We ran DFT (PBEsol) on ZrRuMnAl (F-43m) (+1.6% uniaxial strain along [001], other dimensions held) and found that its net spin moment is 0.50 μB/atom.
When Ti4CoCu (P4/mmm) is calculated with DFT (PBEsol), the net spin moment is 0.04 μB/atom.
When U2Ni3Al (P63/mmc) (+2.4% uniaxial strain along [11-20], other dimensions held) is calculated with DFT-LDA, the net spin moment is 0.29 μB/atom.
We ran DFT (r2SCAN) on Pd8Mn (I4/mmm) (spins alternating (110) planes) and found that its net spin moment is 0.00 μB/atom.